First-principles data

With LAK on r2SCAN geometries, we obtain for an In atom (neighbours O at 2.10, 2.11, 2.17, 2.19 and 2.20 Å; nearest metal Zn at 2.90 Å; 5.07 Å from the defect) at an O vacancy (charge +1; the missing O was bonded to 1 In and 3 Zn; nearest metals Zn at 1.9 Å, Zn at 2.5 Å, In at 2.5 Å, Zn at 2.7 Å and Zn at 3.0 Å) in a-In-Zn-O (cation ratio In:Zn = 1:2) (remark: a learned potential made the glass; this form is never the stable one in HSE06) a N$_s$↑ − N$_s$↓ in the atom's PAW sphere of 0.001 electrons, a p-orbital spin population in the atom's PAW sphere of 0.001 electrons and a net spin of d character in the atom's projector augmented-wave sphere of 0.001 electrons.
With ωB97M-V//r2SCAN+rVV10, we obtain for the reaction In(NMe2)* + F* + Ga(NMe2)3(g) → In(NMe2)2* + GaF(NMe2)2(g) at a top In atom (originally bonded to 6 F) on (01$\bar{1}$2) InF$_3$ (1.17 nm² surface cell) (remark: not checked against measurements) an energy of reaction for ligand uptake of 0.08 eV.
With scalar-relativistic MP2, we obtain for an isolated pair of neutral Si and Ga atoms (lowest electronic state found, head-on collision, by centre-of-mass energy) (remark: not checked against measurements; less sure, as one determinant describes the pair poorly) an internuclear separation at closest approach for E = 300 eV of 0.690 Å.
Calculations on perovskite SrTiO3 with 3 Ba for Sr in 4 formula units (lowest arrangement found, (111) film at -2% biaxial strain, space group Pm, pseudocubic axes a ≤ b ≤ c) with PBEsol on r2SCAN+rVV10 geometries (remark: not checked against measurements; for one orientation of the dopants) yield a ⟨Z*$_{aa}$⟩ of Ti of 6.80 e, an avg. Ti Born effective charge (BEC, bb component) of 6.75 e, a mean Ti Born charge Z* parallel to the c axis of 6.75 e, a ⟨Z*$_{aa}$⟩ of O of -3.18 e, an avg. O Born effective charge (BEC, bb component) of -3.17 e and a mean O Born charge Z* parallel to the c axis of -3.17 e.
Calculations on the exchange reaction H$_4$SiO$_4$ + [VO$_2$(OH)$_2$]⁻ ⇌ H$_2$O + [VO$_2$(H$_3$SiO$_4$)(OH)]⁻ in aq. solution (ligand, in any protonation state: silicate) with r2SCAN-D4/SMD//B3LYP-D4 with no outer waters (remark: not checked against measurements, and ωB97M-V/SMD's mean absolute error on binding constants is 8.1 log units) yield a decimal logarithm of the equilibrium constant K at 25 °C of 2.1.
With r2SCAN+rVV10, we obtain for the reaction SiMe2(NMe2)2 → SiMe2(NMe2)* + NMe2* (SiMe2(NMe2)2 = bis(dimethylamino)dimethylsilane) on bare TiN(100) (1.16 nm² cell) a q$_{Bader}$ of the reacting Si atom at the transition state of 2.95 e and a q$_{Bader}$ of the reacting N atom at the transition state of -1.23 e.
With r2SCAN+rVV10, we obtain for bis(tert-butylimido)bis(dimethylamido)molybdenum adsorbed on a full inhibitor layer of butylphosphonic acid (bound by BuPO3H2 → PC4H10O3* + ½ H2; 5.9 per nm²), less one molecule per cell, on bare Mo(110) (1.54 nm² cell) (remark: the reference layer relaxed to a lower form) a minimum distance between hydrogen atoms of the molecule and hydrogen atoms of the inhibitors of 2.22 Å, a height of the precursor Mo atom above the topmost heavy atom of the undisturbed layer of 3.9 Å and a net QTAIM (Bader) charge of the adsorbed species of 0.01 e.
Calculations on a free-standing 1.03 nm diameter [001] nanowire of WSi2 (space group I4/mmm) (48 atoms per repeat, as W16Si32) with PBEsol on rescaled r2SCAN geometries (remark: this method missed its lab check on elements' work functions) yield a workfunction ϕ of 4.55 eV.
Calculations on AlMe2Cl adsorbed on bare hexagonal La2O3(0001) (molecular adsorption, coverage 0.83 nm⁻²) with rev-vdW-DF2//r2SCAN+rVV10 (remark: not checked against measurements; counts from the monomer, though the vapour can be largely dimers) yield an adsorption energy (negative if bound) of -2.46 eV.
Calculations on an In atom (bonded to 6 O; 3.12 Å from the defect) at interstitial H (charge -1; as a hydroxyl; nearest metals Zn at 2.2 Å, Zn at 2.4 Å, In at 2.8 Å, Ga at 2.9 Å and Zn at 3.1 Å) in amorphous InGaZnO4 with r2SCAN meta-GGA (remark: not checked against measurements; a learned potential made the glass; metals trap two of the electrons, and in HSE06 such forms are almost never as stable as charge +1; includes a lasting rearrangement of the glass; without the cell's charged background, about 0.2 eV higher per unit of positive charge; with the core hole its sign may differ) yield an initial-state In 1s core-level shift (CLS) from the mean In binding energy in the defect-free film of 0.20 eV and a ΔE$_B$(In 1s, initial state) with respect to the same site in the defect-free cell of -0.14 eV.
With HSE06 ΔSCF on r2SCAN geometries, we obtain for P on Si's site next to a vacancy of C in 4H-SiC (space group P63mc) (4H polytype, charge -1, on the C site with 4 Si at 1.89 Å and the Si site with 4 C at 1.89 to 1.90 Å, atom: C with 1 P at 1.88 Å and 3 Si at 1.89 to 1.91 Å, 1.9 Å from the defect) (remark: such values missed their lab check) a C 1s XPS chemical shift vs. the equivalent site in the defect-free crystal of 0.18 eV and a C 1s core-level shift with respect to the site-averaged pristine bulk value of 0.21 eV.
Calculations on an In atom (bonded to 6 O; 2.97 Å from the defect) at an O vacancy holding one H (charge +1; as H on metal; the missing O was bonded to 3 In; nearest metals In at 2.1 Å, In at 2.3 Å, In at 2.5 Å, In at 3.1 Å and In at 3.2 Å) in amorphous In-Zn oxide (In:Zn = 5:1) with r2SCAN meta-GGA (remark: not checked against measurements; a learned potential made the glass; without the cell's charged background, about 0.2 eV higher per unit of positive charge; with the core hole its sign may differ) yield an initial-state In 1s core-level shift (CLS) from the mean In binding energy in the defect-free film of 0.43 eV and a ΔE$_B$(In 1s, initial state) with respect to the same site in the defect-free cell of 0.04 eV.
Calculations on the phosphorus–vacancy complex (P$_{S}$–V$_{S}$) in molybdenite (MoS$_2$) (space group P6$_3$/mmc) (2H polytype, at the measured lattice, charge -1, atom: P with 3 Mo at 2.40 to 2.46 Å and 2 S at 3.07 to 3.09 Å, part of the defect) with r2SCAN ΔSCF (remark: such values missed their lab check, which had only other elements) yield a P 2p core-level shift with respect to P_S in the -1 charge state of 0.04 eV, a P 2p initial-state CLS vs. P_S (q = -1) of 0.09 eV and a final-state component of the P 2p CLS (vs. P_S with q = -1) of -0.05 eV.
With one-shot HSE06 on r2SCAN+rVV10 orbitals and geometries, we obtain for a substrate-free ZrO$_2$ film 5 cation layers thick, cut parallel to the ($\bar{1}$11) plane of the monoclinic P21/c crystal (NH$_3$ adsorbed on both faces, 1 per 44 Å² on each) (remark: this method missed its lab check; sensitive to the arrangement of H; the k-mesh can miss a band edge) a depth of the bulk valence band maximum below the average of the two surface vacuum levels of 6.41 eV.
With HSE06 at r2SCAN's lattice, we obtain for the boron–hydrogen complex (B$_{Si}$–H$_{i}$) in sinoite (Si$_2$N$_2$O) (charge 0, C1 symmetry, local vibrational mode: the highest of 2, mainly a stretch of O-H) a harmonic vibrational wavenumber of 3867 cm⁻¹.
Calculations on the aqueous equilibrium [RuO(H2O)5]²⁺ ⇌ [Ru(OH)3(H2O)3]⁺ + H⁺ with ωB97M-V/SMD//B3LYP-D4 with 12 explicit outer waters (remark: this method missed its lab check; the method's mean absolute error on like measurements is 1.6 log units) yield a negative base-10 logarithm of the acid dissociation constant at 25 °C of 1.5 and a Δ$_r$G° at 25 °C of 8.4 kJ/mol.
Calculations on interstitial F in amorphous In-Zn oxide (In:Zn = 1:1) (at a site where it rests at charge -1 as a fluoride ion, with F bonded to In at 2.12 Å, Zn at 2.27 Å, Zn at 2.38 Å, Fermi level at the conduction band minimum, against ½F2) with DD-PBE0 (remark: a learned potential made the glass; not checked against measurements; one site in one model) yield a defect formation energy, q = -1 of -3.24 eV.
Calculations on the ligand transfer F* + SiHCl(CH3)2 → Cl* + SiHF(CH3)2, which hands Cl to a top Hf atom (originally bonded to 5 F and 3 O) on HfO$_2$($\bar{1}$11) (monoclinic, fluorinated surface, 18.3 F/nm²) (1.31 nm² surface cell) with rev-vdW-DF2//r2SCAN+rVV10 (remark: not checked against measurements; the starting site has a lower form; the surface is metastable, as it has a lower form) yield an E$_{ads}$ of the reactant prior to reaction (more negative = stronger binding) of -0.52 eV and a ΔE from separated reactants to adsorbed products, prior to desorption of 0.68 eV.
Calculations on a C atom (bonded to 3 H and C) of intact adsorbed EtSH on clean, distorted cubic TaN(100) surface (adsorption density 0.65 nm⁻²) with r2SCAN ΔSCF on r2SCAN+rVV10 geometries (remark: its lab check passed, but had no case like this; the thin slab distorts; the surface is metastable, as it has a lower form; the slab is probably too thin, so it may be 0.4 eV off; a charge-transfer final state, so the main line may lie higher) yield a C 1s core-level binding energy relative to E$_F$ (calibrated against one experimental peak) of 286.70 eV.
Calculations on the gas-phase reaction GaMe2Br → GaMeBr + Me with r2SCAN-D4//PBE0-D3(BJ) (remark: not checked against measurements) yield a ΔH$_{diss}$(298 K) of the bond of 285.6 kJ/mol.
Calculations on oxygen vacancy with incorporated nitrogen near the interface between amorphous Al$_2$O$_3$ and the amorphous In$_3$GaZn$_2$O$_8$ beneath it (0.4 angstroms inside the In$_3$GaZn$_2$O$_8$ (amorphous) from interface 1) with HISS (remark: one site in one model; the same calculation in HSE06 missed its lab check) yield a trap energy E$_T$ − E$_V$ for the +1/0 transition, with respect to the a-In$_3$GaZn$_2$O$_8$ valence band of 1.70 eV.
With ωB97X-D3(BJ), we obtain for gaseous Ir(SiH3)⁺ (doublet, rearranged, cation of: (silyl)iridium) a ZPE of 0.645 eV, a harmonic wavenumber of the lowest-frequency vibration of 124 cm⁻¹ and a highest harmonic frequency ω$_{max}$ of 2393 cm⁻¹.
With rev-vdW-DF2, we obtain for an adatom of hydrogen on the (0001)-oriented ruthenium surface (H coverage 10.5 atoms/nm² (6 per cell), most weakly bound adatom at its most stable site, the rest staying adsorbed) (remark: metastable, as a structure with another adatom moved lies lower) a H vibrational frequency (lowest of three modes, frozen lattice) of 687 cm⁻¹, a ν$_{mid}$(H) (middle of 3 modes, fixed host) of 846 cm⁻¹ and a highest of the three vibrational frequencies of H (host atoms fixed) of 1143 cm⁻¹.
Calculations on the band of the Si-N stretch of NH2 bonded to Si (mixed with the motion of the slab's own bonds; one mode per cell) at the reacting site after the step N-MoF5* + NH3 → N-MoF4(NH2)* + HF (earlier: MoF6 binds at N-H and loses F as HF; one surface proton had also moved) on β-Si3N4(0001) with 6.0 NH2 and 6.0 NH per nm² (1.5 nm² cell) with rev-vdW-DF2 (remark: not checked against measurements; the product may have lower forms; less sure, as it couples to atoms that were held) yield an IR intensity per cell with the field normal to the surface of 15 km/mol.